First-principles data

HISS + one-dimensional multiphonon theory with HSE06 coupling gives a Cr atom occupying an Al lattice site in aluminum arsenide (spin-polarized, total moment 3 μB at charge state 0 and 4 μB at charge state -1) (remark: from an extrapolated curve; other routes probably dominate; such values missed their lab check badly, and real capture can be far faster) a direct MPE hole capture cross section at room temperature (initial charge -1) of 4.2e-22 cm².
LC-ωPBE-D3(BJ)/SMD//B3LYP-D4 predicts that the aqueous cleavage of the Si-O bond of Si(OH)2F-OSiH3 (a cluster model of SiO2) by F⁻ (6 further explicit waters, etchant at 1 mol/L, associative path) (remark: this method missed its lab check; the change with temperature is unreliable) has a log₁₀(k$_{TST}$/s⁻¹) per bond (80 °C, [etchant] = 1 M) of 1.5.
TASK on r²SCAN geometries gives ZnTe (F-43m) with Li replacing 1.56% of the Zn atoms (2.8×10²⁰ cm⁻³) (without spin-orbit coupling, r2SCAN+rVV10 cell size and shape kept as before doping, periodically spaced neutral dopants) (remark: not checked against measurements) an energy separation of the L valley from the lowest conduction band minimum in the undoped crystal of 0.262 eV and a Δ(E$_L$ − E$_c$) of the L conduction valley on doping of -0.004 eV.
r²SCAN+rVV10 gives Mn substituting for Al at the coincidence interface of Al$_3$Sc(111) with two sheets of graphene (0.87 nm² per solute atom, 3:16 coincidence of surface unit cells, 30° in-plane rotation, strain in graphene of 1.8% and 1.8%) (remark: not checked against measurements; an idealized interface, with no sites tried inside the graphene) an energy to move a solute from a substitutional site in bulk Al$_3$Sc to the Al$_3$Sc fracture surface (negative if bound) of 0.26 eV.
HSE06 on r²SCAN geometries predicts that an O atom (bonded to 3 Ga; to 4 Ga without the defect; 3.26 Å from the defect) at an O vacancy (charge +2; the missing O was bonded to 3 Ga; nearest metals Ga at 1.6 Å, Ga at 2.1 Å, Ga at 2.2 Å, Ga at 3.1 Å and Ga at 3.3 Å) in a-Ga$_2$O$_3$ (remark: such values missed their lab check; a learned potential made the glass; includes a lasting rearrangement of the glass) has a ¹⁷O quadrupolar coupling constant C_Q of -3.56 MHz.
LAK on r²SCAN geometries gives a Ga atom (bonded to 5 O; 3.37 Å from the defect) at an O vacancy holding one H (charge -1; as H on metal; the missing O was bonded to 1 In and 2 Ga; nearest metals In at 1.8 Å, Ga at 1.8 Å, Ga at 2.4 Å, Ga at 3.2 Å and Ga at 3.3 Å) in amorphous In-Ga-Zn oxide (In:Ga:Zn = 1:4:1) (remark: such values missed their lab check; a learned potential made the glass; metals trap two of the electrons, and in HSE06 such forms are almost never as stable as charge +1; the sign means little, as η is near 1) a ⁷¹Ga quadrupolar coupling constant C_Q of 18.4 MHz.
HSE06 ΔSCF on r²SCAN geometries predicts that an O atom (neighbours Ga at 1.91 Å (which has 5 O), In at 2.07 Å (5 O), In at 2.17 Å (5 O); 2.17 Å from the defect) at an O vacancy (charge 0; the missing O was bonded to 3 In and 1 Ga; nearest metals In at 1.8 Å, In at 2.0 Å, Ga at 2.1 Å, In at 2.7 Å and Ga at 3.7 Å) in In-Ga-O in the amorphous phase (In:Ga at. ratio 3:1) (remark: not checked against measurements; a learned potential made the glass; it may ionize in a larger cell) has an O 1s BE shift vs. mean O BE of the defect-free film of 0.15 eV.
DD-PBE0 + transition-state theory with r²SCAN prefactors gives interstitial hydrogen in amorphous indium tin oxide (In:Sn = 9:1) (153-atom model no. 3) (remark: a learned potential made the glass; the activation energy is too high, to judge by measurements on In-Ga-Zn oxides) an E$_a$ of defect diffusion in charge state +1, 100–400 °C of 1.24 eV and a common logarithm of the pre-exponential diffusion constant D₀ in cm² s⁻¹, charge state +1, 100 to 400 °C of -0.7.
HSE06 ΔSCF on r²SCAN+rVV10 geometries predicts that a surface Mg atom (bonded to 5 O, and to F of the adsorbate; 0.1 Å above the adsorbate-free surface's top heavy atom; one of 2 alike) beside intact adsorbed ClF3 on clean MgO(100) surface (adsorption density 0.71 nm⁻²) (remark: its lab check passed, but had no case like this; its calibration, in a metal, may not carry over; at best metastable, as a reacted form is lower) has a Mg 2p3/2 core ionization energy (relative to the vacuum level of the surface with no adsorbate, calibrated using one experimental peak) of 53.88 eV.
ωB97M-V//r²SCAN+rVV10 predicts that the etch step (*O)(*Si)(*SiF)SiF + F(g) → (*O)(*Si)SiF2 + *SiF• (F• breaking the Si-Si dimer bond; O inserted in one of its back bonds) on (2×1)-reconstructed Si(100) carrying one F on every dimer atom (A = 1.18 nm² per surface cell) (remark: not checked against measurements) has a reaction energy from the separated reactants to the product of -4.28 eV.
harmonic transition-state theory on RPBE//rev-vdW-DF2 gives the CH$_2$CCH$_2$–H bond-breaking step CH$_2$CHCH$_2$* → CH$_2$CCH$_2$* + H* on Si-terminated NiSi$_2$(111) with 5.2 CH$_3$ nm⁻² preadsorbed (lateral cell area: 1.15 nm²) a log10 k$_f$(200 °C) in s⁻¹ of -2.9, a log10 k$_f$(300 °C) in s⁻¹ of -0.3, a log10 k$_f$(400 °C) in s⁻¹ of 1.5 and a log10 of the reverse reaction rate per site in s⁻¹ at unit coverages and 300 °C of 4.5.
PW6B95-D3(BJ)//ωB97X-D3(BJ) gives the gas-phase abstraction reaction between Cu(Me-amd) and hydrogen atoms producing Cu(CH$_3$NC(CH$_3$)NCH$_2$) plus H$_2$ (Me-amd: N,N'-dimethylacetamidinate) (remark: the same calculation in ωB97M-V missed its lab check on activation energies) a 298 K activation enthalpy for the doublet channel measured from the separated-reactant asymptote of -82.0 kJ/mol.
r²SCAN ΔSCF on r²SCAN+rVV10 geometries predicts that a surface In atom (bonded to 5 O, and to S of the adsorbate; 1.2 Å below the adsorbate-free surface's top heavy atom) beside intact adsorbed EtSH on clean bixbyite In$_2$O$_3$(111) surface (adsorption density 0.56 nm⁻²) (remark: its lab check passed, but had no case like this; at best metastable, as a reacted form is lower) has an In 3d5/2 binding energy shift relative to the substrate peak of 0.23 eV, an initial-state In 3d5/2 chemical shift referenced to the substrate signal of 0.23 eV and a final-state relaxation term in BE(In 3d5/2) − BE(substrate In 3d5/2) of 0.00 eV.
DFT-PBEsol predicts that randomly placed Cu atoms on Ni sites in NiSi [Pnma] (3.1 per 100 lattice sites, or 6% of the Ni sites) has a DOS at E$_F$ of 0.28 states/(eV atom).
DFT (r2SCAN) predicts that a Mg atom occupying an Al lattice site next to a Hf atom occupying an Al lattice site in rhombohedral LAO [R-3c] (charge state 0) has a mean Bader charge on 3 La atoms at 4.6 Å from the defect centre of 2.14 e.
r²SCAN-D4//ωB97X-D3(BJ) predicts that InCl$_3$ + Al(N(CH$_3$)$_2$)3 → In(N(CH$_3$)$_2$)Cl$_2$ + Al(N(CH$_3$)$_2$)2Cl (ligand exchange, gas phase) (remark: not checked against measurements) has a ΔH$_r$(T = 298 K) of 4.6 kJ/mol.
TASK predicts that extra O atom at an interstitial site near the amorphous Al$_2$O$_3$/amorphous In$_3$GaZn$_2$O$_8$ interface (interface 2, 7.3 Å into a-In$_3$GaZn$_2$O$_8$, bonds to 1 In + 1 O + 1 Zn (q = +2) and to 2 In + 2 Zn (q = -2)) (remark: one site in one model; the glass itself may hold the carrier; the same calculation in HSE06 missed its lab check) has a trap energy E$_T$ − E$_V$ for the 0/-2 transition, with respect to the a-In$_3$GaZn$_2$O$_8$ valence band of 0.64 eV.
PBEsol on rescaled r²SCAN geometries predicts that Cl trapped at a vacancy in W [Pm-3n] (the lowest of the inequivalent W sites, vacancies in equilibrium, under 1 bar of Cl2, if no compound forms) (remark: not checked against measurements) has a log10 of the chlorine solubility (atoms per host atom) at 100 °C of -58.4, a log10 of the chlorine solubility (atoms per host atom) at 400 °C of -34.2 and a log10 of the chlorine solubility (atoms per host atom) at 800 °C of -22.8.
LAK on r²SCAN geometries predicts that an In atom (bonded to 6 O; 3.69 Å from the defect) at interstitial H (charge -1; as a hydroxyl; nearest metals Zn at 2.3 Å, Zn at 2.4 Å, Zn at 2.4 Å, In at 2.7 Å and Zn at 2.8 Å) in amorphous In-Zn oxide (In:Zn = 1:3) (remark: such values missed their lab check, which had only other elements; a learned potential made the glass; it may ionize in a larger cell; metals trap two of the electrons, and in HSE06 such forms are almost never as stable as charge +1; includes a lasting rearrangement of the glass) has a C_Q(¹¹⁵In) of 305 MHz.
r²SCAN+rVV10 gives the ligand transfer F* + BI3 → I* + BFI2, which hands I to a top Al atom (originally bonded to 3 O and 3 F) on fluorinated α-Al2O3(0001), with 15.3 F per nm² (1.37 nm² cell) a ZPE correction to the activation energy from the adsorbed state of -0.02 eV, a zero-point energy correction to the transition-state energy, relative to the separated reactants of -0.02 eV and a zero-point energy correction to the pre-reaction adsorption energy of 0.01 eV.
DD-r²SCAN + one-dimensional multiphonon theory with HSE06 coupling predicts that an O monovacancy next to a Mg atom occupying a Si lattice site in quartz (silicon dioxide) [P3$_2$21] (total spin moment of 1 μB in the -1 charge state and 0 μB in the -2 charge state, with a metastable structure in the -2 charge state) (remark: the repulsion is overstated; depends on where the coupling is taken; such values missed their lab check badly, and real capture can be far faster) has a direct MPE electron capture cross section at room temperature (initial charge -1) of 1.2e-20 cm².
DFT-PBEsol gives the H adatom on the (111) surface of cobalt [Fm-3m] (unreconstructed (332) vicinal with close-packed B steps (triangular microfacets) between 11.3 Å terraces, H adsorbed at the step, fcc hollow, bonded to 1 Co at the foot of the step and 2 Co of the terrace, 7.3 Å of step per adsorbate) a Δz above the unrelaxed step-edge atoms of -1.00 Å, a lateral offset from the unrelaxed step edge toward the lower terrace of 2.16 Å and a d$_{min}$(H-Co) of 1.69 Å.
DD-PBE0 on HSE06 geometries gives Au on Ge's site in diamond-cubic Ge [Fd-3m] (at the measured lattice, charge -2, spin 1/2, about Cs symmetry, nucleus: Ge with 4 Ge at 2.45 to 2.46 Å, 2.45 Å from the atom with the most spin, mean of 2 alike) (remark: sensitive to the k-mesh; the isotropic part lacks core polarization) an isotropic hyperfine coupling A$_{iso}$ of the ⁷³Ge nucleus of -8.54 MHz and a ⁷³Ge dipolar hyperfine constant T (A∥ = a$_{iso}$ + 2T) of -1.32 MHz.
HSE06-D3(BJ)//r²SCAN+rVV10 predicts that the reaction N-H* + Hf(OMe)4 → N-Hf(OMe)3* + MeOH (first ligand exchange) on β-Si3N4(0001) with 6.0 NH2 and 6.0 NH per nm² (1.50 nm² cell) (remark: r2SCAN+rVV10 missed its lab check on barriers; the path ends above the lowest product, and the step's own rise may be far lower) has an overall energy barrier including desorption (largest rise from any state to a later one) of 1.20 eV.